Computed values

Formula, Symmetry, Case, Method, Remark, Result
Cu5K2Te5, #63, "structure optimized with r2SCAN, axes chosen so that c > b > a", GGA-PBEsol, "without dispersion, so weakly bound layers or chains may lie too far apart", "ballistic-limit conductance per cross-sectional area, current crossing the (111) plane 0.272 ×10¹⁵ S/m²"
MgCuAl2, #63, -, TASK, not checked against measurements, "ballistic-limit conductance per cross-sectional area, current crossing the (111) plane 0.640 ×10¹⁵ S/m²; orientation-averaged ballistic conductance per unit area 0.613 ×10¹⁵ S/m²"
C54 TiSi2, Fddd, with a the shortest axis and c the longest, LAK, not checked against measurements, "ballistic-limit conductance per cross-sectional area, current crossing the (111) plane 0.645 ×10¹⁵ S/m²; orientation-averaged ballistic conductance per unit area 0.624 ×10¹⁵ S/m²"
L12 Rh3Ta, -, structure optimized with r2SCAN, LAK, -, "ballistic-limit conductance per cross-sectional area, current crossing the (001) plane 0.747 ×10¹⁵ S/m²; ballistic-limit conductance per cross-sectional area, current crossing the (110) plane 0.720 ×10¹⁵ S/m²; ballistic-limit conductance per cross-sectional area, current crossing the (111) plane 0.733 ×10¹⁵ S/m²"
Heusler InZrCu2, -, structure optimized with r2SCAN, r²SCAN, -, "ballistic-limit conductance per cross-sectional area, current crossing the (001) plane 0.534 ×10¹⁵ S/m²; ballistic-limit conductance per cross-sectional area, current crossing the (110) plane 0.566 ×10¹⁵ S/m²; ballistic-limit conductance per cross-sectional area, current crossing the (111) plane 0.603 ×10¹⁵ S/m²"
Ir7La2, #166, structure optimized with r2SCAN, GGA-PBEsol, -, "ballistic-limit conductance per cross-sectional area, current crossing the (0001) plane 0.387 ×10¹⁵ S/m²; ballistic-limit conductance per cross-sectional area, current crossing the (10-10) plane 0.492 ×10¹⁵ S/m²; ballistic-limit conductance per cross-sectional area, current crossing the (11-20) plane 0.502 ×10¹⁵ S/m²; ballistic-limit conductance per cross-sectional area, current crossing the (10-11) plane 0.493 ×10¹⁵ S/m²"
Pb3Zr5Si, #193, structure optimized with r2SCAN, r²SCAN, -, "ballistic-limit conductance per cross-sectional area, current crossing the (0001) plane 0.403 ×10¹⁵ S/m²; ballistic-limit conductance per cross-sectional area, current crossing the (10-10) plane 0.254 ×10¹⁵ S/m²; ballistic-limit conductance per cross-sectional area, current crossing the (11-20) plane 0.258 ×10¹⁵ S/m²; ballistic-limit conductance per cross-sectional area, current crossing the (10-11) plane 0.371 ×10¹⁵ S/m²"
B2 BePd, -, structure optimized with r2SCAN, r²SCAN, the lattice has imaginary phonons at 295 K in one or more functionals, "ballistic-limit conductance per cross-sectional area, current crossing the (001) plane 0.932 ×10¹⁵ S/m²; ballistic-limit conductance per cross-sectional area, current crossing the (110) plane 0.925 ×10¹⁵ S/m²; ballistic-limit conductance per cross-sectional area, current crossing the (111) plane 0.961 ×10¹⁵ S/m²"
LaAl4, I4/mmm, r2SCAN structure, r²SCAN, -, "ballistic-limit conductance per cross-sectional area, current crossing the (001) plane 0.639 ×10¹⁵ S/m²; ballistic-limit conductance per cross-sectional area, current crossing the (100) plane 0.523 ×10¹⁵ S/m²; ballistic-limit conductance per cross-sectional area, current crossing the (110) plane 0.530 ×10¹⁵ S/m²; ballistic-limit conductance per cross-sectional area, current crossing the (101) plane 0.533 ×10¹⁵ S/m²; ballistic-limit conductance per cross-sectional area, current crossing the (111) plane 0.534 ×10¹⁵ S/m²"
Cd2Ca, #74, "structure optimized with r2SCAN, axes chosen so that c > b > a", r²SCAN, -, "ballistic-limit conductance per cross-sectional area, current crossing the (001) plane 0.498 ×10¹⁵ S/m²; ballistic-limit conductance per cross-sectional area, current crossing the (100) plane 0.476 ×10¹⁵ S/m²; ballistic-limit conductance per cross-sectional area, current crossing the (010) plane 0.516 ×10¹⁵ S/m²; ballistic-limit conductance per cross-sectional area, current crossing the (110) plane 0.496 ×10¹⁵ S/m²; ballistic-limit conductance per cross-sectional area, current crossing the (101) plane 0.499 ×10¹⁵ S/m²; ballistic-limit conductance per cross-sectional area, current crossing the (011) plane 0.518 ×10¹⁵ S/m²"
AuLa, #63, "relaxed using the r2SCAN functional, a the shortest axis and b the longest", LAK, -, "ballistic-limit conductance per cross-sectional area, current crossing the (001) plane 0.432 ×10¹⁵ S/m²; ballistic-limit conductance per cross-sectional area, current crossing the (100) plane 0.455 ×10¹⁵ S/m²; ballistic-limit conductance per cross-sectional area, current crossing the (010) plane 0.439 ×10¹⁵ S/m²; ballistic-limit conductance per cross-sectional area, current crossing the (110) plane 0.467 ×10¹⁵ S/m²; ballistic-limit conductance per cross-sectional area, current crossing the (101) plane 0.483 ×10¹⁵ S/m²; ballistic-limit conductance per cross-sectional area, current crossing the (011) plane 0.431 ×10¹⁵ S/m²"
L12 Rh3V, -, -, TASK, not checked against measurements, "ballistic-limit conductance per cross-sectional area, current crossing the (001) plane 0.884 ×10¹⁵ S/m²; ballistic-limit conductance per cross-sectional area, current crossing the (110) plane 0.824 ×10¹⁵ S/m²; ballistic-limit conductance per cross-sectional area, current crossing the (111) plane 0.842 ×10¹⁵ S/m²; orientation-averaged ballistic conductance per unit area 0.849 ×10¹⁵ S/m²"
NiSbSe, P213, r2SCAN structure, r²SCAN, -, "ballistic-limit conductance per cross-sectional area, current crossing the (001) plane 0.349 ×10¹⁵ S/m²; ballistic-limit conductance per cross-sectional area, current crossing the (110) plane 0.318 ×10¹⁵ S/m²; ballistic-limit conductance per cross-sectional area, current crossing the (111) plane 0.324 ×10¹⁵ S/m²"
Ni3Sn-type LaAl3, P63/mmc, r2SCAN structure, HSE, -, "ballistic-limit conductance per cross-sectional area, current crossing the (0001) plane 0.474 ×10¹⁵ S/m²; ballistic-limit conductance per cross-sectional area, current crossing the (10-10) plane 0.225 ×10¹⁵ S/m²; ballistic-limit conductance per cross-sectional area, current crossing the (11-20) plane 0.227 ×10¹⁵ S/m²; ballistic-limit conductance per cross-sectional area, current crossing the (10-11) plane 0.399 ×10¹⁵ S/m²"
AuCu3-type YIn3, Pm-3m, r2SCAN structure, HSE, -, "ballistic-limit conductance per cross-sectional area, current crossing the (001) plane 0.668 ×10¹⁵ S/m²; ballistic-limit conductance per cross-sectional area, current crossing the (110) plane 0.667 ×10¹⁵ S/m²; ballistic-limit conductance per cross-sectional area, current crossing the (111) plane 0.656 ×10¹⁵ S/m²"
Pt5MgP, #123, structure optimized with r2SCAN, HSE, -, "ballistic-limit conductance per cross-sectional area, current crossing the (001) plane 0.441 ×10¹⁵ S/m²; ballistic-limit conductance per cross-sectional area, current crossing the (100) plane 0.459 ×10¹⁵ S/m²; ballistic-limit conductance per cross-sectional area, current crossing the (110) plane 0.468 ×10¹⁵ S/m²; ballistic-limit conductance per cross-sectional area, current crossing the (101) plane 0.468 ×10¹⁵ S/m²; ballistic-limit conductance per cross-sectional area, current crossing the (111) plane 0.472 ×10¹⁵ S/m²"
alpha-AlTi3C2, -, structure optimized with r2SCAN, HSE, -, "ballistic-limit conductance per cross-sectional area, current crossing the (0001) plane 0.173 ×10¹⁵ S/m²; ballistic-limit conductance per cross-sectional area, current crossing the (10-10) plane 0.452 ×10¹⁵ S/m²; ballistic-limit conductance per cross-sectional area, current crossing the (11-20) plane 0.438 ×10¹⁵ S/m²; ballistic-limit conductance per cross-sectional area, current crossing the (10-11) plane 0.448 ×10¹⁵ S/m²"
V2B3, Cmcm, -, RPBE, not checked against measurements, "ballistic-limit conductance per cross-sectional area, current crossing the (001) plane 0.858 ×10¹⁵ S/m²; ballistic-limit conductance per cross-sectional area, current crossing the (100) plane 0.732 ×10¹⁵ S/m²; ballistic-limit conductance per cross-sectional area, current crossing the (010) plane 0.603 ×10¹⁵ S/m²; ballistic-limit conductance per cross-sectional area, current crossing the (110) plane 0.729 ×10¹⁵ S/m²; ballistic-limit conductance per cross-sectional area, current crossing the (101) plane 0.761 ×10¹⁵ S/m²; ballistic-limit conductance per cross-sectional area, current crossing the (011) plane 0.854 ×10¹⁵ S/m²"
Ca, Im-3m, -, HSE, not checked against measurements; the lattice has imaginary phonons at 295 K in one or more functionals, "ballistic-limit conductance per cross-sectional area, current crossing the (001) plane 0.731 ×10¹⁵ S/m²; ballistic-limit conductance per cross-sectional area, current crossing the (110) plane 0.721 ×10¹⁵ S/m²; ballistic-limit conductance per cross-sectional area, current crossing the (111) plane 0.704 ×10¹⁵ S/m²; orientation-averaged ballistic conductance per unit area 0.720 ×10¹⁵ S/m²"
HfOsSi, Ima2, "r2SCAN structure, axes c < a < b", GGA-PBEsol, -, "ballistic-limit conductance per cross-sectional area, current crossing the (001) plane 0.157 ×10¹⁵ S/m²; ballistic-limit conductance per cross-sectional area, current crossing the (100) plane 0.337 ×10¹⁵ S/m²; ballistic-limit conductance per cross-sectional area, current crossing the (010) plane 0.125 ×10¹⁵ S/m²; ballistic-limit conductance per cross-sectional area, current crossing the (110) plane 0.308 ×10¹⁵ S/m²; ballistic-limit conductance per cross-sectional area, current crossing the (101) plane 0.266 ×10¹⁵ S/m²; ballistic-limit conductance per cross-sectional area, current crossing the (011) plane 0.158 ×10¹⁵ S/m²"
InPd2Y2, #127, structure optimized with r2SCAN, r2SCAN + spin-orbit coupling, -, "ballistic-limit conductance per cross-sectional area, current crossing the (001) plane 0.419 ×10¹⁵ S/m²; ballistic-limit conductance per cross-sectional area, current crossing the (100) plane 0.322 ×10¹⁵ S/m²; ballistic-limit conductance per cross-sectional area, current crossing the (110) plane 0.323 ×10¹⁵ S/m²; ballistic-limit conductance per cross-sectional area, current crossing the (101) plane 0.430 ×10¹⁵ S/m²; ballistic-limit conductance per cross-sectional area, current crossing the (111) plane 0.431 ×10¹⁵ S/m²"
Zn3Ni2Ca, #191, structure optimized with r2SCAN, r²SCAN, -, "ballistic-limit conductance per cross-sectional area, current crossing the (0001) plane 0.725 ×10¹⁵ S/m²; ballistic-limit conductance per cross-sectional area, current crossing the (10-10) plane 0.480 ×10¹⁵ S/m²; ballistic-limit conductance per cross-sectional area, current crossing the (11-20) plane 0.472 ×10¹⁵ S/m²; ballistic-limit conductance per cross-sectional area, current crossing the (10-11) plane 0.732 ×10¹⁵ S/m²"
RhLuGe, #62, "at the r2SCAN equilibrium geometry, lattice constants ordered b < a < c", LAK, -, "ballistic-limit conductance per cross-sectional area, current crossing the (001) plane 0.257 ×10¹⁵ S/m²; ballistic-limit conductance per cross-sectional area, current crossing the (100) plane 0.250 ×10¹⁵ S/m²; ballistic-limit conductance per cross-sectional area, current crossing the (010) plane 0.360 ×10¹⁵ S/m²; ballistic-limit conductance per cross-sectional area, current crossing the (110) plane 0.334 ×10¹⁵ S/m²; ballistic-limit conductance per cross-sectional area, current crossing the (101) plane 0.277 ×10¹⁵ S/m²; ballistic-limit conductance per cross-sectional area, current crossing the (011) plane 0.356 ×10¹⁵ S/m²"
Ca2In, Pnma, "r2SCAN structure, axes b < a < c", r²SCAN, -, "ballistic-limit conductance per cross-sectional area, current crossing the (001) plane 0.140 ×10¹⁵ S/m²; ballistic-limit conductance per cross-sectional area, current crossing the (100) plane 0.206 ×10¹⁵ S/m²; ballistic-limit conductance per cross-sectional area, current crossing the (010) plane 0.217 ×10¹⁵ S/m²; ballistic-limit conductance per cross-sectional area, current crossing the (110) plane 0.206 ×10¹⁵ S/m²; ballistic-limit conductance per cross-sectional area, current crossing the (101) plane 0.181 ×10¹⁵ S/m²; ballistic-limit conductance per cross-sectional area, current crossing the (011) plane 0.200 ×10¹⁵ S/m²"
SnAgLi2, #216, -, GGA-PBEsol, not checked against measurements, "ballistic-limit conductance per cross-sectional area, current crossing the (001) plane 0.626 ×10¹⁵ S/m²; ballistic-limit conductance per cross-sectional area, current crossing the (110) plane 0.623 ×10¹⁵ S/m²; ballistic-limit conductance per cross-sectional area, current crossing the (111) plane 0.637 ×10¹⁵ S/m²; orientation-averaged ballistic conductance per unit area 0.629 ×10¹⁵ S/m²"
Rh7Mg4As6, #229, structure optimized with r2SCAN, HSE, -, "ballistic-limit conductance per cross-sectional area, current crossing the (001) plane 0.241 ×10¹⁵ S/m²; ballistic-limit conductance per cross-sectional area, current crossing the (110) plane 0.251 ×10¹⁵ S/m²; ballistic-limit conductance per cross-sectional area, current crossing the (111) plane 0.255 ×10¹⁵ S/m²"
C40 TaSi2, -, structure optimized with r2SCAN, r2SCAN + spin-orbit coupling, -, "ballistic-limit conductance per cross-sectional area, current crossing the (0001) plane 0.332 ×10¹⁵ S/m²; ballistic-limit conductance per cross-sectional area, current crossing the (10-10) plane 0.358 ×10¹⁵ S/m²; ballistic-limit conductance per cross-sectional area, current crossing the (11-20) plane 0.371 ×10¹⁵ S/m²; ballistic-limit conductance per cross-sectional area, current crossing the (10-11) plane 0.383 ×10¹⁵ S/m²"
Sc2Ir, Fd-3m, r2SCAN structure, r2SCAN + spin-orbit coupling, -, "ballistic-limit conductance per cross-sectional area, current crossing the (001) plane 0.191 ×10¹⁵ S/m²; ballistic-limit conductance per cross-sectional area, current crossing the (110) plane 0.199 ×10¹⁵ S/m²; ballistic-limit conductance per cross-sectional area, current crossing the (111) plane 0.199 ×10¹⁵ S/m²"
TlPd2, #62, "at the r2SCAN equilibrium geometry, lattice constants ordered b < a < c", HSE, -, "ballistic-limit conductance per cross-sectional area, current crossing the (111) plane 0.531 ×10¹⁵ S/m²"
L12 SnPt3, #221, structure optimized with r2SCAN, HSE, the lattice has imaginary phonons at 295 K in one or more functionals, "ballistic-limit conductance per cross-sectional area, current crossing the (001) plane 0.195 ×10¹⁵ S/m²; ballistic-limit conductance per cross-sectional area, current crossing the (110) plane 0.218 ×10¹⁵ S/m²; ballistic-limit conductance per cross-sectional area, current crossing the (111) plane 0.220 ×10¹⁵ S/m²"
SrAu3Ge, P4/nmm, r2SCAN structure, r²SCAN, -, "ballistic-limit conductance per cross-sectional area, current crossing the (001) plane 0.557 ×10¹⁵ S/m²; ballistic-limit conductance per cross-sectional area, current crossing the (100) plane 0.494 ×10¹⁵ S/m²; ballistic-limit conductance per cross-sectional area, current crossing the (110) plane 0.428 ×10¹⁵ S/m²; ballistic-limit conductance per cross-sectional area, current crossing the (101) plane 0.574 ×10¹⁵ S/m²; ballistic-limit conductance per cross-sectional area, current crossing the (111) plane 0.537 ×10¹⁵ S/m²"
YTe3, #63, "relaxed using the r2SCAN functional, a the shortest axis and b the longest", LAK, "without dispersion, so weakly bound layers or chains may lie too far apart", "ballistic-limit conductance per cross-sectional area, current crossing the (001) plane 0.483 ×10¹⁵ S/m²; ballistic-limit conductance per cross-sectional area, current crossing the (100) plane 0.483 ×10¹⁵ S/m²; ballistic-limit conductance per cross-sectional area, current crossing the (010) plane 0.0220 ×10¹⁵ S/m²; ballistic-limit conductance per cross-sectional area, current crossing the (110) plane 0.476 ×10¹⁵ S/m²; ballistic-limit conductance per cross-sectional area, current crossing the (101) plane 0.403 ×10¹⁵ S/m²; ballistic-limit conductance per cross-sectional area, current crossing the (011) plane 0.477 ×10¹⁵ S/m²"